We ran r2SCAN on Tl-doped diamond (Fd-3m) with [Tl] = 2.8×10²¹ cm⁻³ (1.56 at.% on C sites) (non-SOC calculation, ordered array of neutral impurities, host at its undoped r2SCAN lattice constants) (remark: not checked against measurements; the valence band edge is ill-defined) and found that its calculated centroid of the minority-spin Tl p-derived in-gap level, measured from the valence band maximum is 1.03 eV, its calculated bottom of the Tl p in-gap level in the minority-spin channel, referenced to the valence band maximum is 0.58 eV, its calculated maximum energy of the minority-spin Tl p-derived gap states above the VBM is 1.32 eV, its electron filling of the spin-minority Tl p-derived gap level is 77 % and its Tl weight of the minority-spin Tl p gap level is 27 %.